DFT results

r²SCAN+rVV10//rev-vdW-DF2 predicts that the reaction 8 Al(CH3CH(CH2)CH3)3(g) + Ta(CH3)3Cl2(g) → Al3Ta(s) + 3 Al(CH3CH(CH2)CH3)2(CH3)(g) + 2 Al(CH3CH(CH2)CH3)2Cl(g) + 14 CH3C(CH2)CH3(g) + 7 H2(g) (remark: this method missed its lab check, putting depositions too far uphill) has an E_elec(products) − E_elec(reactants) of 8.42 eV, a Gibbs free energy of reaction at 200 °C and 1 bar partial pressure of each gas of -5.80 eV, a Gibbs free energy of reaction at 300 °C and 1 bar partial pressure of each gas of -8.33 eV and a Gibbs free energy of reaction at 400 °C and 1 bar partial pressure of each gas of -10.88 eV. HSE06 on r²SCAN+rVV10 geometries predicts that wurtzite AlN doped with 33.3% In on the cation sites ((0001) film at -3% biaxial strain, one quasi-random Al32In16N48 cell, lowest unconstrained path found for polarization reversal in 48 formula units) (remark: not checked against measurements) has a polarization switching barrier of 91.0 meV per formula unit. LDA on r²SCAN+rVV10 geometries predicts that a freestanding (010)-oriented monoclinic Hf₀.₅Zr₀.₅O₂ (P21/c) thin film with a thickness of 6 cation layers (Hf and Zr in alternate planes, with 2 H2O taken up on each face per 27 Å² cell) (remark: not checked against measurements) has an excess energy over the bulk monoclinic (P21/c) polymorph and free H₂O molecules at 0 K of -147.4 meV per cation. transition-state theory on r²SCAN+rVV10 (no better than guessing on published processes) predicts that the initial uptake of MoCl5 after the inhibitor 1,2,4-triazole (100 Pa; a layer with a one-molecule gap in each cell wherever it stays) on bare Mo(110) versus amorphous Si₃N₄ with surface densities of 4.3 nm⁻² NH₂ and 4.3 nm⁻² NH (precursor at 10 Pa) (remark: this method missed its lab check on sticking probabilities; first steps on ideal surfaces, not a film's selectivity; one patch of a glass that a learned potential made; the slab has a lower form; this approach missed its lab check on selectivity; uptake on Mo(110) may be too high; uptake on Si3N4 may be too high) has a log10 of the Mo(110)/Si₃N₄ uptake rate ratio at 250 °C of 0.0, a log10 of the Mo(110)/Si₃N₄ uptake rate ratio at 400 °C of 0.1 and a log10 of the Mo(110)/Si₃N₄ uptake rate ratio at 550 °C of 0.5. PBE0-D3(BJ) predicts that the gas-phase reaction ZrMe(OMe)3 → Zr(OMe)3 + Me (remark: not checked against measurements) has a BDE_298 of 289.9 kJ mol⁻¹ and a reaction entropy at 298 K and 1 bar of 165 J/(mol K). DFT-r2SCAN gives a free-standing 1.14 nm diameter [2-1-10] nanowire of TaN (P-6m2) (28 atoms per repeat, as Ta14N14) (remark: not checked against measurements; magnetic here, unlike the bulk, perhaps spuriously) a formation energy per atom relative to the parent bulk crystal at 0 K of 0.799 eV/atom and an excess energy per unit nominal surface area at 0 K of 3.40 J/m2. DFT-PBEsol predicts that adsorbed atomic O on the (111) surface of copper (Fm3̄m, cubic) (unreconstructed, with the A step (close-packed, with a square microfacet), on the vicinal (557) surface with terraces 12.4 Å wide, one O per 7.6 Å of step, with O at the step, in an fcc hollow, bonded to 2 Cu of the step's foot and 1 Cu of the terrace) (remark: not checked against measurements; on a coarse k-mesh; may be a saddle) has an energy relative to the most stable step site of 0.41 eV. PBE0-D3(BJ)//ωB97X-D3(BJ) gives the gas-phase dissociative electron attachment e⁻ + HfCl3(StBu) → HfCl3⁻ + StBu (remark: not checked against measurements) a thermochemical reaction threshold ΔE(0 K) of 2.73 eV. HSE06 ΔSCF on r²SCAN geometries predicts that the Zr_Si-Hᵢ complex in α-quartz silicon dioxide (P3₂21, trigonal) (charge +1, atom: Zr with 4 O at 1.91 to 2.13 Å, part of the defect) (remark: such values missed their lab check, which had only other elements) has a Zr 3d binding energy minus that of zirconium substituting for silicon in charge state 0 of 1.63 eV. r²SCAN+rVV10 gives the etch step (*Si)2(*SiH)SiH + HBr(g) → (*Si)(*SiH)SiHBr + *SiH (HBr breaking the Si-Si back bond) on (2×1)-reconstructed Si(100) carrying one H on every dimer atom (1.18 nm² cell) a bond length of the newly formed Si–Br bond in the product state of 2.25 Å and a bond length of the newly formed Si–H bond in the product state of 1.48 Å. r²SCAN + SOC + Boltzmann transport with a constant relaxation time gives WPt₂ (Immm, orthorhombic) (r2SCAN structure, axes a < b < c) (remark: the same calculation in r2SCAN missed its lab check on Hall coefficients for a constant mean free path; so anisotropic that a polycrystal's value can lie far from the mean) an ordinary Hall effect (OHE) coefficient in a weak a-axis magnetic field at 295 K (negative for electrons) of 4.89 ×10⁻¹⁰ m³/C, an ordinary RH at 295 K (H ∥ b, low-field limit, negative if electron-like) of 0.888 ×10⁻¹⁰ m³/C, a low-field ordinary Hall coefficient RH at 295 K for B ∥ c of 1.55 ×10⁻¹⁰ m³/C and a direction-averaged initial slope dρ_H/dB of the ordinary Hall resistivity at 295 K (negative if electron-like) of 2.44 ×10⁻¹⁰ m³/C. scalar-relativistic r²SCAN predicts that an isolated neutral Kr–La atom pair (lowest electronic state found, head-on collision, by centre-of-mass energy) (remark: not checked against measurements; r2SCAN's free La atom has a configuration that isn't the lowest in CCSD(T)) has a minimum internuclear distance at a collision energy of 1 eV of 2.584 Å, a minimum internuclear distance at a collision energy of 3 eV of 2.292 Å, a minimum internuclear distance at a collision energy of 10 eV of 1.936 Å, a minimum internuclear distance at a collision energy of 30 eV of 1.609 Å and a minimum internuclear distance at a collision energy of 100 eV of 1.261 Å.